{"compound": "Cu2NpSe5Sr2", "space_group": "C2/m, no. 12", "method": "r²SCAN+rVV10 shifted to the HSE06 gap", "n at 589 nm along the indicatrix axis 13° from the crystallographic c axis": 2.56, "refractive index at 589 nm in a direction 5° from the b axis": 2.77, "refractive index n at 39° from [100] (λ = 589 nm)": 2.91}
{"compound": "BaSiN2", "space_group": "Pnma", "method": "r²SCAN shifted to the HSE06 gap", "refractive index along the a axis at 589 nm": 2.37, "n (E ∥ b, λ = 589 nm)": 2.38, "n_c(589 nm)": 2.36}
{"compound": "MgMnV2O6", "space_group": "Cm", "method": "r²SCAN+U shifted to the HSE06 gap", "n (E ∥ b, λ = 589 nm)": 2.05, "refractive index at 589 nm nearly normal to the ab plane": 2.38, "refractive index n at 6° from [100] (λ = 589 nm)": 2.48}
{"compound": "NaEuBO3", "space_group": "C2/m", "method": "r²SCAN shifted to the HSE06 gap", "n (E ∥ b, λ = 589 nm)": 1.80, "refractive index (589 nm, nearly ⊥ bc plane)": 1.85, "n at 589 nm along the indicatrix axis 3° from the crystallographic c axis": 1.90}
{"compound": "Ag3BiCl7", "space_group": "Cm, no. 8", "method": "r²SCAN+rVV10 shifted to the HSE06 gap", "n at 589 nm along the indicatrix axis 5° from the crystallographic c axis": 1.79, "n (E ∥ b, λ = 589 nm)": 1.84, "refractive index (589 nm, nearly ⊥ bc plane)": 2.07}
{"compound": "As2KRbSn2", "space_group": "P3m1, no. 156", "method": "r²SCAN+rVV10 shifted to the HSE06 gap", "index of refraction at 589 nm for light polarized perpendicular to the c-axis": 4.03, "n_c(589 nm)": 2.92}
{"compound": "Cu2F8KTb", "space_group": "I422, no. 97", "method": "r²SCAN shifted to the HSE06 gap", "index of refraction at 589 nm for light polarized perpendicular to the c-axis": 1.48, "n_c(589 nm)": 1.50}
{"compound": "C16H20Cl2N4O4", "space_group": "C2, no. 5", "method": "r²SCAN+rVV10 shifted to the HSE06 gap", "refractive index along the a axis at 589 nm": 1.57, "n (E ∥ b, λ = 589 nm)": 1.83, "index of refraction at 589 nm for light polarized perpendicular to the ab-plane": 1.98}
{"compound": "HO3ScSr2", "space_group": "P4/nmm, no. 129", "method": "r²SCAN shifted to the HSE06 gap", "index of refraction at 589 nm for light polarized perpendicular to the c-axis": 1.92, "n_c(589 nm)": 1.93}
{"compound": "HgKS3Y", "space_group": "Cmcm, no. 63", "method": "r²SCAN+rVV10 shifted to the HSE06 gap", "refractive index along the a axis at 589 nm": 2.42, "n (E ∥ b, λ = 589 nm)": 2.32, "n_c(589 nm)": 2.55}
{"compound": "Cs3La2DyS6", "space_group": "C2/m", "method": "r²SCAN+rVV10 shifted to the HSE06 gap", "index of refraction at 589 nm for light polarized perpendicular to the ab-plane": 2.19, "n (E ∥ b, λ = 589 nm)": 2.28, "refractive index along the a axis at 589 nm": 2.28}
{"compound": "AgBr6CsY", "space_group": "C2, no. 5", "method": "r²SCAN+rVV10 shifted to the HSE06 gap", "refractive index n at 38° from [100] (λ = 589 nm)": 1.73, "n at 589 nm along the indicatrix axis 43° from the crystallographic c axis": 2.35, "n (E ∥ b, λ = 589 nm)": 2.90}
{"compound": "FLaTe", "space_group": "P6_3/mmc, no. 194", "method": "r²SCAN shifted to the HSE06 gap", "index of refraction at 589 nm for light polarized perpendicular to the c-axis": 2.81, "n_c(589 nm)": 3.09}
{"compound": "GdO16V4Y3", "space_group": "C222, no. 21", "method": "r²SCAN shifted to the HSE06 gap", "refractive index along the a axis at 589 nm": 2.20, "n (E ∥ b, λ = 589 nm)": 2.02, "n_c(589 nm)": 2.02}
{"compound": "Cs3F9PbZn2", "space_group": "P-3m1, no. 164", "method": "r²SCAN shifted to the HSE06 gap", "index of refraction at 589 nm for light polarized perpendicular to the c-axis": 1.66, "n_c(589 nm)": 1.67}
{"compound": "F7KSnZr", "space_group": "Pmna, no. 53", "method": "r²SCAN shifted to the HSE06 gap", "refractive index along the a axis at 589 nm": 1.64, "n (E ∥ b, λ = 589 nm)": 1.64, "n_c(589 nm)": 1.66}
{"compound": "InSbSe", "space_group": "Cm, no. 8", "method": "r²SCAN+rVV10 shifted to the HSE06 gap", "n at 589 nm along the indicatrix axis 5° from the crystallographic c axis": 3.20, "n (E ∥ b, λ = 589 nm)": 3.49, "refractive index (589 nm, nearly ⊥ bc plane)": 3.62}
{"compound": "C12H20Si2", "space_group": "C2221", "method": "r²SCAN+rVV10 shifted to the HSE06 gap", "refractive index along the a axis at 589 nm": 1.65, "n (E ∥ b, λ = 589 nm)": 1.85, "n_c(589 nm)": 1.64}
{"compound": "Ba2CoN2", "space_group": "C2/m, no. 12", "method": "r²SCAN shifted to the HSE06 gap", "n (E ∥ b, λ = 589 nm)": 2.35, "refractive index at 589 nm nearly normal to the ab plane": 2.77, "refractive index n at 6° from [100] (λ = 589 nm)": 3.12}
{"compound": "BH3NaO10P2V", "space_group": "C2/c, no. 15", "method": "r²SCAN+U shifted to the HSE06 gap", "refractive index n at 44° from [100] (λ = 589 nm)": 1.62, "n (E ∥ b, λ = 589 nm)": 1.65, "n at 589 nm along the indicatrix axis 18° from the crystallographic c axis": 1.67}
{"compound": "C16H14CaO8", "space_group": "C2/c, no. 15", "method": "r²SCAN+rVV10 shifted to the HSE06 gap", "n at 589 nm along the indicatrix axis 41° from the crystallographic c axis": 1.56, "n (E ∥ b, λ = 589 nm)": 1.82, "refractive index n at 36° from [100] (λ = 589 nm)": 1.92}
{"compound": "Ag4S4Si", "space_group": "C2, no. 5", "method": "r²SCAN shifted to the HSE06 gap", "refractive index n at 14° from [100] (λ = 589 nm)": 2.74, "n at 589 nm along the indicatrix axis 17° from the crystallographic c axis": 3.10, "n (E ∥ b, λ = 589 nm)": 3.10}
{"compound": "FrK4Br5", "space_group": "Immm", "method": "r²SCAN+rVV10 shifted to the HSE06 gap", "refractive index along the a axis at 589 nm": 1.64, "n (E ∥ b, λ = 589 nm)": 1.65, "n_c(589 nm)": 1.65}
{"compound": "CsAuPuSe3", "space_group": "Cmcm", "method": "r²SCAN+rVV10 shifted to the HSE06 gap", "refractive index along the a axis at 589 nm": 2.27, "n (E ∥ b, λ = 589 nm)": 2.66, "n_c(589 nm)": 1.38}
{"compound": "Bi2Cs2LiSc", "space_group": "Ibam, no. 72", "method": "r²SCAN+rVV10 shifted to the HSE06 gap", "refractive index along the a axis at 589 nm": 3.42, "n (E ∥ b, λ = 589 nm)": 3.16, "n_c(589 nm)": 3.47}
{"compound": "lithium indium selenide", "space_group": "R-3m, no. 166", "method": "r²SCAN shifted to the HSE06 gap", "index of refraction at 589 nm for light polarized perpendicular to the c-axis": 3.00, "n_c(589 nm)": 2.92, "measured": "LiInSe2 (Pna21): refractive index 2.2522 (single crystal, at 10000 nm, middle principal value, as-grown crystal, n_Y), refractive index 2.4758 (single crystal, at 600 nm, greatest principal value, as-grown crystal, n_Z)"}
{"compound": "PoSe4Tl4", "space_group": "C2/m, no. 12", "method": "r²SCAN+rVV10 shifted to the HSE06 gap", "refractive index n at 16° from [100] (λ = 589 nm)": 5.38, "n (E ∥ b, λ = 589 nm)": 5.78, "n at 589 nm along the indicatrix axis 47° from the crystallographic c axis": 5.95}
{"compound": "Br6CsLiNp", "space_group": "P-31c, no. 163", "method": "r²SCAN+rVV10 shifted to the HSE06 gap", "index of refraction at 589 nm for light polarized perpendicular to the c-axis": 1.78, "n_c(589 nm)": 1.76}
{"compound": "BiGaO3", "space_group": "Pnma, no. 62", "method": "r²SCAN shifted to the HSE06 gap", "refractive index along the a axis at 589 nm": 2.48, "n (E ∥ b, λ = 589 nm)": 2.52, "n_c(589 nm)": 2.52}
{"compound": "C5H9DyN2O8", "space_group": "C222_1, no. 20", "method": "r²SCAN+rVV10 shifted to the HSE06 gap", "refractive index along the a axis at 589 nm": 1.61, "n (E ∥ b, λ = 589 nm)": 1.63, "n_c(589 nm)": 1.57}
{"compound": "Br4Cs2Ti", "space_group": "I4/mmm, no. 139", "method": "r²SCAN+U+rVV10 shifted to the HSE06 gap", "index of refraction at 589 nm for light polarized perpendicular to the c-axis": 1.80, "n_c(589 nm)": 1.81}
{"compound": "C10H16N2O3S4", "space_group": "C2/c, no. 15", "method": "r²SCAN+rVV10 shifted to the HSE06 gap", "n (E ∥ b, λ = 589 nm)": 1.76, "refractive index n at 50° from [100] (λ = 589 nm)": 1.93, "n at 589 nm along the indicatrix axis 35° from the crystallographic c axis": 2.08}